Calculated properties

Q: What does r2SCAN give for monoclinic Y₂Ga₃Si₂ in C2/m?
A: The C46 is 0.9 GPa.

Q: What does r2SCAN give for triclinic CuV₃O₈ in P-1?
A: The C45 is 11.0 GPa, the C46 is -5.9 GPa and the C56 is -8.6 GPa.

Q: What does r2SCAN give for monoclinic CuNiSe₄ in C2/m (remark: elastically unstable)?
A: The C11 is 97.7 GPa, the C12 is 58.3 GPa, the C13 is 32.7 GPa, the C22 is 119 GPa, the C23 is 34.5 GPa and the C33 is 108 GPa.

Q: What does r2SCAN give for trigonal CaYZn₂Al₂ in P-3m1?
A: The C11 is 149 GPa, the C12 is 18.8 GPa, the C13 is 31.6 GPa, the C33 is 70.1 GPa, the C44 is 38.7 GPa and the C14 is 3.3 GPa.

Q: What does r2SCAN give for monoclinic Na₃In(PO₄)₂ in C2/m?
A: The C11 is 163 GPa, the C12 is 37.0 GPa, the C13 is 46.6 GPa, the C22 is 180 GPa, the C23 is 45.9 GPa and the C33 is 136 GPa.

Q: What does r2SCAN+rVV10 give for C11H13FN2O5 in P-1?
A: The C24 is 1.5 GPa, the C25 is 4.0 GPa, the C26 is 2.3 GPa, the C34 is -6.0 GPa, the C35 is -0.4 GPa and the C36 is -0.3 GPa.

Task: estimate the r2SCAN result for orthorhombic TiVP in Pnma.
Answer: C44 140 GPa, C55 115 GPa and C66 157 GPa

Task: estimate the r2SCAN result for AgAu2F8 in P21/c.
Answer: C11 29.9 GPa, C12 13.3 GPa, C13 16.3 GPa, C22 46.5 GPa, C23 16.5 GPa and C33 56.5 GPa

Q: What does r2SCAN give for tetragonal SrGaAl in P4/nmm?
A: The C11 is 88.9 GPa, the C12 is 23.7 GPa, the C13 is 24.5 GPa, the C33 is 58.5 GPa, the C44 is 35.1 GPa and the C66 is 42.3 GPa.

Q: What does r2SCAN give for monoclinic Y₂GeO₅ in P2₁/c?
A: The C46 is -1.9 GPa.

Q: What does r2SCAN give for tetragonal ZnGa₂S₄ in I-42m?
A: The C11 is 82.0 GPa, the C12 is 51.4 GPa, the C13 is 34.6 GPa, the C33 is 76.9 GPa, the C44 is 39.6 GPa and the C66 is 57.6 GPa.

Task: estimate the r2SCAN result for hexagonal La₇Ni₃ in P6₃mc.
Answer: C11 50.4 GPa, C12 46.3 GPa, C13 30.2 GPa, C33 59.9 GPa and C44 9.4 GPa

Task: estimate the r2SCAN result for monoclinic Gd₂AlGe₂ in C2/c.
Answer: C44 57.7 GPa, C55 55.0 GPa, C66 45.6 GPa, C15 2.6 GPa, C25 -3.4 GPa and C35 6.1 GPa

Q: What does r2SCAN+U give for monoclinic Na₂MnO₂ in C2/c?
A: The C46 is 7.3 GPa.

Task: estimate the r2SCAN result for monazite-type PbSeO₄.
Answer: C11 111 GPa, C12 34.9 GPa, C13 32.6 GPa, C22 103 GPa, C23 40.5 GPa and C33 93.1 GPa

Task: estimate the r2SCAN result for orthorhombic Nb₂Rh₅Al in Pbam.
Answer: C11 415 GPa, C12 137 GPa, C13 185 GPa, C22 408 GPa, C23 199 GPa and C33 357 GPa

Task: estimate the r2SCAN result for monoclinic Ca₂PdAs₂ in C2/m.
Answer: C46 -7.8 GPa

Task: estimate the r2SCAN result for tetragonal Ca₃YPt₄ in I4/mmm.
Answer: C11 134 GPa, C12 58.4 GPa, C13 62.2 GPa, C33 126 GPa, C44 36.6 GPa and C66 32.6 GPa

Task: estimate the r2SCAN result for tetragonal ErRh₂B₂C in I4/mmm.
Answer: C11 296 GPa, C12 186 GPa, C13 172 GPa, C33 312 GPa, C44 22.4 GPa and C66 152 GPa

Q: What does r2SCAN give for monoclinic Cu₂Au₂Zn₇ in C2/m?
A: The C46 is 6.2 GPa.

Q: What does r2SCAN give for LiLaTiO4 in P4/nmm?
A: The C11 is 238 GPa, the C12 is 90.5 GPa, the C13 is 109 GPa, the C33 is 125 GPa, the C44 is 77.4 GPa and the C66 is 89.1 GPa.

Task: estimate the r2SCAN result for monoclinic Cu₃RhF₉ in Cc.
Answer: C46 -0.6 GPa

Q: What does r2SCAN+U give for triclinic Ag₂CoAlF₇ in P-1?
A: The C44 is 24.3 GPa, the C55 is 24.7 GPa, the C66 is 27.3 GPa, the C14 is -4.9 GPa, the C15 is 2.1 GPa and the C16 is -4.2 GPa.

Q: What does r2SCAN give for double perovskite Ca₂InOsO₆?
A: The C46 is 0.8 GPa.